First-principles data

PBE+D3(BJ) predicts that a neutral Mo monovacancy in hexagonal WMo$_2$VSe$_8$ [P$\bar{6}$m2, no. 187] (36-site supercell) has an electronic density of states near the Fermi level (within about 0.4 eV) of 0.438 states/eV per atom, a spin polarization near the Fermi level of -5.27 %, a total spin moment per cell of 2.799 Bohr magnetons and a maximum atom-resolved spin moment of 0.795 Bohr magnetons.

GGA-PBE predicts that LiSrAlIn2P4 [P-42m] has an electron band mass of 0.10 m_0.

MACE-MPA-0 (machine-learned potential) predicts that the orthorhombic niobium pentoxide (010) surface [Pmmn, no. 59] (19.3 Å thin film) has a surface energy σ of 0.69 J/m^2.

GGA-PBEsol predicts that GeHf2SnO8 [P-4m2] has a volume of 27.1 Å³ per atom.

GGA-PBE gives C incorporated on the N sublattice (next to 2 Mo and 4 Ti) in tetragonal TiMoN [I$\bar{4}$m2, no. 119] (biaxial ε$_∥$ = +0.8% on (001), 25% C) an electronic density of states near the Fermi level (within about 0.4 eV) of 0.696 states/eV per atom.

LDA gives orthorhombic GeSc$_2$Te$_3$S [Imm2, no. 44] (remark: doubtful: the cell and its end members may not have kept one structure) an energy relative to the composition-weighted average of GeSc$_2$Te$_4$ and GeSc$_2$S$_4$ in their I$\bar{4}$m2 forms of 65.09 meV per atom.

GGA-PBE gives a neutral Sb monovacancy (site 3 of 6) in triclinic InGa$_2$Sb$_3$ [P1, no. 1] (24-site supercell, all Δμ = 0 relative to the elemental phases) (remark: doubtful: it includes the strain energy of another functional's geometry) a formation energy of 1.35 eV.

PET-OMAD-S (machine-learned potential) predicts that a neutral Mo vacancy in WMoTe4 [P-6m2] (24-atom cell, from the pure elements) (remark: doubtful: it includes the strain energy of another functional's geometry) has a formation energy of 2.73 eV.